{"formula": "Ni5Ge(010) surface", "sg": "Cmmm", "case": "slab thickness = 20.7 Å", "xc": "DFT (PBEsol)", "mean distance to the nearest neighbour [Å]": 2.442, "distance between the film's outermost nuclei [Å]": 18.88, "shortest distance between two atoms [Å]": 2.412}
{"formula": "Pt2Au3Ag2(001) surface", "sg": "C2/m", "case": "slab thickness = 17.0 Å", "xc": "DFT (r2SCAN)", "mean distance to the nearest neighbour [Å]": 2.792, "distance between the film's outermost nuclei [Å]": 15.54, "shortest distance between two atoms [Å]": 2.747}
{"formula": "ScAuSn(10-10) surface", "sg": "P6_3mc", "case": "slab thickness = 15.7 Å", "xc": "DFT (r2SCAN)", "mean distance to the nearest neighbour [Å]": 2.773, "distance between the film's outermost nuclei [Å]": 14.74, "shortest distance between two atoms [Å]": 2.714}
{"formula": "BaMg2Au(001) surface", "sg": "Cmcm", "case": "slab thickness = 16.8 Å", "xc": "DFT (r2SCAN)", "mean distance to the nearest neighbour [Å]": 2.934, "distance between the film's outermost nuclei [Å]": 15.50, "shortest distance between two atoms [Å]": 2.760}
{"formula": "ordered Sr0.8Ca0.2Te(110) surface", "sg": "I4/mmm", "case": "slab thickness = 9.8 Å", "xc": "hybrid DFT (HSE06)", "mean distance to the nearest neighbour [Å]": 3.249, "distance between the film's outermost nuclei [Å]": 6.796, "shortest distance between two atoms [Å]": 3.088}
{"formula": "ordered RuGe0.5Si0.5(110) surface", "sg": "Fm-3m", "case": "slab thickness = 6.3 Å", "xc": "DFT (r2SCAN)", "mean distance to the nearest neighbour [Å]": 2.500, "distance between the film's outermost nuclei [Å]": 4.624, "shortest distance between two atoms [Å]": 2.469}
{"formula": "SrPd4Si4", "case": "film with its surfaces parallel to the (100) planes, roughly 8 angstroms thick, using the ordered phase's crystallographic axes, outermost palladium atoms replaced by platinum", "xc": "DFT (PBEsol)", "mean distance to the nearest neighbour [Å]": 2.481, "height between the outermost atoms [Å]": 7.136, "distance from a replaced site to the nearest atom of the rest of the film [Å]": 2.370}
{"formula": "YScIrNi(110) surface", "sg": "F-43m", "case": "slab thickness = 6.9 Å", "xc": "DFT (r2SCAN)", "mean distance to the nearest neighbour [Å]": 2.752, "distance between the film's outermost nuclei [Å]": 4.994, "shortest distance between two atoms [Å]": 2.637}
{"formula": "BaCrO4", "sg": "I41/amd", "case": "(100) surface, 3.9 Å film", "xc": "hybrid DFT (HSE06)", "mean distance to the nearest neighbour [Å]": 1.798, "distance between the film's outermost nuclei [Å]": 2.555, "shortest distance between two atoms [Å]": 1.613}
{"formula": "Cs2PdHgCl6(100) surface", "sg": "I4/mmm", "case": "slab thickness = 14.8 Å", "xc": "hybrid DFT (HSE06)", "mean distance to the nearest neighbour [Å]": 2.567, "distance between the film's outermost nuclei [Å]": 14.19, "shortest distance between two atoms [Å]": 2.286}
{"formula": "VPdS2(11-20) surface", "sg": "P-6m2", "case": "slab thickness = 7.7 Å", "xc": "DFT (r2SCAN)", "mean distance to the nearest neighbour [Å]": 2.264, "distance between the film's outermost nuclei [Å]": 6.485, "shortest distance between two atoms [Å]": 2.208}
{"formula": "TaW2Mo2(0001) surface", "sg": "R-3m", "case": "slab thickness = 13.7 Å", "xc": "DFT (r2SCAN)", "mean distance to the nearest neighbour [Å]": 2.646, "distance between the film's outermost nuclei [Å]": 12.31, "shortest distance between two atoms [Å]": 2.498}
{"formula": "ordered PdIn0.5Al0.5(110) surface", "sg": "P4/mmm", "case": "slab thickness = 8.6 Å", "xc": "DFT (r2SCAN)", "mean distance to the nearest neighbour [Å]": 2.614, "distance between the film's outermost nuclei [Å]": 6.893, "shortest distance between two atoms [Å]": 2.498}
{"formula": "Na4SnSe4(001) surface", "sg": "P-42_1c", "case": "slab thickness = 10.9 Å", "xc": "DFT (PBEsol)", "mean distance to the nearest neighbour [Å]": 2.700, "distance between the film's outermost nuclei [Å]": 10.01, "shortest distance between two atoms [Å]": 2.520}
{"formula": "WCr3", "case": "film with its surfaces parallel to the (110) planes, approximately 8 Å thick, with Fe on the outermost Cr sites", "xc": "DFT (PBEsol)", "mean distance to the nearest neighbour [Å]": 2.449, "height between the outermost atoms [Å]": 6.119, "distance from a replaced site to the nearest atom of the rest of the film [Å]": 2.414}
{"formula": "Rb2AgCl7(010) surface", "sg": "C2/m", "case": "slab thickness = 13.7 Å", "xc": "hybrid DFT (HSE06)", "mean distance to the nearest neighbour [Å]": 2.504, "distance between the film's outermost nuclei [Å]": 13.72, "shortest distance between two atoms [Å]": 2.279}
{"formula": "Rh3In4(0001) surface", "sg": "R-3m", "case": "slab thickness = 21.7 Å", "xc": "DFT (r2SCAN)", "mean distance to the nearest neighbour [Å]": 2.727, "distance between the film's outermost nuclei [Å]": 20.14, "shortest distance between two atoms [Å]": 2.697}
{"formula": "Ir2Rh(100) surface", "sg": "I4/mmm", "case": "slab thickness = 6.7 Å", "xc": "DFT (r2SCAN)", "mean distance to the nearest neighbour [Å]": 2.594, "distance between the film's outermost nuclei [Å]": 5.162, "shortest distance between two atoms [Å]": 2.578}
{"formula": "BeCdSSe(11-20) surface", "sg": "P3m1", "case": "slab thickness = 17.1 Å", "xc": "hybrid DFT (HSE06)", "mean distance to the nearest neighbour [Å]": 2.263, "distance between the film's outermost nuclei [Å]": 16.29, "shortest distance between two atoms [Å]": 2.055}
{"formula": "CrMoAs2(110) surface", "sg": "Pmc2_1", "case": "slab thickness = 11.6 Å", "xc": "DFT (PBEsol)", "mean distance to the nearest neighbour [Å]": 2.417, "distance between the film's outermost nuclei [Å]": 10.71, "shortest distance between two atoms [Å]": 2.365}
{"formula": "Ti4MnSe8(001) surface", "sg": "F-43m", "case": "slab thickness = 5.2 Å", "xc": "DFT (PBEsol)", "mean distance to the nearest neighbour [Å]": 2.433, "distance between the film's outermost nuclei [Å]": 3.002, "shortest distance between two atoms [Å]": 2.408}
{"formula": "BaCaZn(110) surface", "sg": "I4mm", "case": "slab thickness = 13.6 Å", "xc": "DFT (r2SCAN)", "mean distance to the nearest neighbour [Å]": 3.202, "distance between the film's outermost nuclei [Å]": 11.66, "shortest distance between two atoms [Å]": 3.039}
{"formula": "CaAgGe2", "case": "film with its surfaces parallel to the (010) planes, roughly 8 angstroms thick, using the ordered phase's crystallographic axes, outermost silver atoms replaced by gold", "xc": "DFT (PBEsol)", "mean distance to the nearest neighbour [Å]": 2.661, "height between the outermost atoms [Å]": 6.800, "distance from a replaced site to the nearest atom of the rest of the film [Å]": 2.536}
{"formula": "Cu4Zn5", "sg": "I4/mmm", "case": "(100) surface, 7.9 Å film", "xc": "DFT (r2SCAN)", "mean distance to the nearest neighbour [Å]": 2.496, "distance between the film's outermost nuclei [Å]": 6.843, "shortest distance between two atoms [Å]": 2.464}
{"formula": "WRh5(10-10) surface", "sg": "P-62m", "case": "slab thickness = 4.1 Å", "xc": "DFT (r2SCAN)", "mean distance to the nearest neighbour [Å]": 2.570, "distance between the film's outermost nuclei [Å]": 2.560, "shortest distance between two atoms [Å]": 2.524}
{"formula": "PtAuGa2", "case": "film with its surfaces parallel to the (110) planes, roughly 9 angstroms thick, using the ordered phase's crystallographic axes, outermost gallium atoms replaced by zinc", "xc": "DFT (PBEsol)", "mean distance to the nearest neighbour [Å]": 2.506, "height between the outermost atoms [Å]": 7.760, "distance from a replaced site to the nearest atom of the rest of the film [Å]": 2.488}
{"formula": "RhCu4Zn5", "sg": "P4/mmm", "case": "(101) surface, 11.6 Å film", "xc": "DFT (r2SCAN)", "mean distance to the nearest neighbour [Å]": 2.495, "distance between the film's outermost nuclei [Å]": 10.97, "shortest distance between two atoms [Å]": 2.399}
{"formula": "ordered TiGe0.5Si1.5(110) surface", "sg": "Pmm2", "case": "slab thickness = 4.5 Å", "xc": "DFT (r2SCAN)", "mean distance to the nearest neighbour [Å]": 2.472, "distance between the film's outermost nuclei [Å]": 2.965, "shortest distance between two atoms [Å]": 2.418}
{"formula": "Mg3YSc3", "sg": "P63/m", "case": "(0001) surface, 7.8 Å film", "xc": "DFT (r2SCAN)", "mean distance to the nearest neighbour [Å]": 3.190, "distance between the film's outermost nuclei [Å]": 5.795, "shortest distance between two atoms [Å]": 3.133}
{"formula": "LiSnBr3", "sg": "Cmc2_1", "case": "isolated sheet, 1 monolayer", "xc": "r²SCAN+rVV10", "mean distance to the nearest neighbour [Å]": 2.555, "height between the outermost atoms [Å]": 8.250, "lattice constant a [Å]": 4.270, "lattice constant b [Å]": 6.661}
{"formula": "HfTiPd4Al2(11-20) surface", "sg": "P-6m2", "case": "slab thickness = 8.4 Å", "xc": "DFT (r2SCAN)", "mean distance to the nearest neighbour [Å]": 2.555, "distance between the film's outermost nuclei [Å]": 6.366, "shortest distance between two atoms [Å]": 2.474}
{"formula": "Sc6TaO12", "sg": "R-3", "case": "(11-20) surface, 9.2 Å film", "xc": "DFT (r2SCAN)", "mean distance to the nearest neighbour [Å]": 1.946, "distance between the film's outermost nuclei [Å]": 8.346, "shortest distance between two atoms [Å]": 1.502}